| Crystal | Symmetry | System | Functional | Remark | Result |
|---|---|---|---|---|---|
| SnPtS2Te2 | P2/m | -1.2% uniaxial strain along [100] | r²SCAN+rVV10+SOC | - | energy relative to the unstrained cell 0.272 meV/atom; uniaxial stress, positive in tension -0.231 GPa |
| rhombohedral ZrS2 | No. 166 | (0001) plane strained biaxially by +3%, remaining dimensions unchanged | MACE-MPA-0+D3(BJ) (machine-learned potential) | - | energy relative to the unstrained cell 19.90 meV/atom; mean in-plane stress, positive in tension 4.257 GPa |
| orthorhombic tridymite (SiO2) | C2221 | +1% biaxial strain in the (001) plane | non-SCC DFTB (tight binding) | - | energy relative to the unstrained cell 0.652 meV/atom; mean in-plane stress, positive in tension 0.753 GPa |
| tetragonal B3As2Sb | No. 119 | -1% biaxial strain parallel to (001) | r2SCAN meta-GGA | - | energy relative to the unstrained cell 2.755 meV/atom; mean in-plane stress, positive in tension -2.911 GPa |
| orthorhombic Ca3ZnO4 | No. 65 | [001] axis strained uniaxially by -0.8% | rigid-ion Morse (force field) | - | energy relative to the unstrained cell 0.337 meV/atom; uniaxial stress, positive in tension -1.067 GPa |
| HgSc4As4Se | R3m | -3% uniaxial strain along [11-20] | SevenNet-l3i5 (machine-learned potential) | - | energy relative to the unstrained cell 1.135 meV/atom; uniaxial stress, positive in tension -0.439 GPa |
| monoclinic MgZn3S2Te2 | No. 5 | [100] axis strained uniaxially by +0.8% | PET-OMat-S (machine-learned potential) | - | energy relative to the unstrained cell 0.253 meV/atom; uniaxial stress, positive in tension 0.400 GPa |
| wurtzite BeSe | - | shear strain of +1.5% between the [1-100] and [11-20] directions | GGA-PBEsol | - | energy relative to the unstrained cell 0.628 meV/atom; shear stress 0.803 GPa |
| solid hydrogen peroxide (HO) | - | +1.6% biaxial strain parallel to (110) | r²SCAN+D3(BJ) | - | energy relative to the unstrained cell 0.551 meV/atom; mean in-plane stress, positive in tension 0.709 GPa |
| monoclinic HfSn2PtS8 | No. 12 | -1.5% biaxial strain parallel to (100) | BEEF-vdW | - | energy relative to the unstrained cell 2.359 meV/atom; mean in-plane stress, positive in tension -1.062 GPa |
| trigonal ZrV2S4Se2 | No. 164 | -2.25% biaxial strain parallel to (0001) | DFT-LDA | doubtful | energy relative to the unstrained cell 9.046 meV/atom; mean in-plane stress, positive in tension -3.388 GPa |
| smithsonite (ZnCO3) | No. 167 | (11-20) plane strained biaxially by -3%, remaining dimensions unchanged | PET-MAD-S 1.6 (machine-learned potential) | - | energy relative to the unstrained cell 16.50 meV/atom; mean in-plane stress, positive in tension -10.19 GPa |
| cubic Ta2CrFe | No. 225 | +3% biaxial strain parallel to (001) | PET-OMat-S (machine-learned potential) | - | energy relative to the unstrained cell 32.66 meV/atom; mean in-plane stress, positive in tension 11.53 GPa |
| monoclinic Sn5S2Te3 | No. 8 | +1% biaxial strain parallel to (001) | GGA-PBEsol | - | energy relative to the unstrained cell 1.028 meV/atom; mean in-plane stress, positive in tension 0.575 GPa |
| tetragonal Cs2MgH4 | No. 139 | -2.4% biaxial strain parallel to (100) | GGA-PBEsol | - | energy relative to the unstrained cell 2.744 meV/atom; mean in-plane stress, positive in tension -1.037 GPa |
| monoclinic Sn2TaNbO7 | No. 8 | [001] axis strained uniaxially by +1% | GGA-PBEsol | - | energy relative to the unstrained cell 0.380 meV/atom; uniaxial stress, positive in tension 0.851 GPa |
| monoclinic GaAl2N2P | No. 8 | -1.2% biaxial strain parallel to (100) | GGA-PBEsol | - | energy relative to the unstrained cell 3.330 meV/atom; mean in-plane stress, positive in tension -3.268 GPa |
| trigonal AlB2N3 | No. 156 | -1% biaxial strain parallel to (11-20) | DFT-LDA | - | energy relative to the unstrained cell 3.448 meV/atom; mean in-plane stress, positive in tension -7.820 GPa |
| GaAl2B2N5 | R3m | -0.75% biaxial strain in the (0001) plane | r2SCAN meta-GGA | - | energy relative to the unstrained cell 1.921 meV/atom; mean in-plane stress, positive in tension -4.247 GPa |
| orthorhombic Al4P3As | No. 38 | -1.5% biaxial strain parallel to (010) | GFN1-xTB (tight binding) | - | energy relative to the unstrained cell 4.218 meV/atom; mean in-plane stress, positive in tension -2.131 GPa |
| orthorhombic Ba2Tl2O5 | No. 46 | +2.4% biaxial strain parallel to (001) | HSE06 hybrid DFT | - | energy relative to the unstrained cell 9.325 meV/atom; mean in-plane stress, positive in tension 3.332 GPa |
| tetragonal SiGe9 | No. 119 | uniaxially strained by +1.6% along [110], zero transverse strain | GFN1-xTB (tight binding) | - | energy relative to the unstrained cell 2.005 meV/atom; uniaxial stress, positive in tension 1.654 GPa |
| trigonal Sn2PtS3Se3 | No. 156 | uniaxially strained by +2.4% along [0001], zero transverse strain | r²SCAN+D3(BJ) | - | energy relative to the unstrained cell 1.040 meV/atom; uniaxial stress, positive in tension 0.575 GPa |
| Ruddlesden-Popper Sr2TiO4 | I4/mmm | +1.5% biaxial strain in the (110) plane | r2SCAN meta-GGA | - | energy relative to the unstrained cell 4.881 meV/atom; mean in-plane stress, positive in tension 3.957 GPa |
| HfRuI6 | P-31m | +1.5% biaxial strain in the (0001) plane | r²SCAN+D3(BJ) | - | energy relative to the unstrained cell 1.125 meV/atom; mean in-plane stress, positive in tension 0.313 GPa |
| tetragonal CdSnZn2Te4 | No. 82 | [001] axis strained uniaxially by +0.75% | r²SCAN+D3(BJ)-ATM | - | energy relative to the unstrained cell 0.096 meV/atom; uniaxial stress, positive in tension 0.121 GPa |
| rhombohedral NaScPb2O6 | No. 146 | (10-10) plane strained biaxially by +1%, remaining dimensions unchanged | GGA-PBEsol | - | energy relative to the unstrained cell 1.968 meV/atom; mean in-plane stress, positive in tension 2.319 GPa |
| TaNbAs4 | Cm | +3% uniaxial strain along [001], other dimensions held | GGA-PBEsol | - | energy relative to the unstrained cell 13.15 meV/atom; uniaxial stress, positive in tension 7.694 GPa |
| monoclinic BiSb3S4Te2 | No. 8 | [010] axis strained uniaxially by -2% | r²SCAN+D3(BJ) | - | energy relative to the unstrained cell 2.558 meV/atom; uniaxial stress, positive in tension -1.522 GPa |
| In2GaTeSe2 | P3m1 | +0.8% uniaxial strain along [11-20] | PET-OMAD-S+D3(BJ) (machine-learned potential) | - | energy relative to the unstrained cell 0.228 meV/atom; uniaxial stress, positive in tension 0.390 GPa |
| zinc-blende SiGe | No. 216 | +1.2% biaxial strain parallel to (111) | Tersoff (force field) | - | energy relative to the unstrained cell 3.766 meV/atom; mean in-plane stress, positive in tension 2.322 GPa |
| MgAg2SnS4 | P-42m | -3% biaxial strain in the (001) plane, other dimensions held | rVV10 | - | energy relative to the unstrained cell 16.61 meV/atom; mean in-plane stress, positive in tension -3.859 GPa |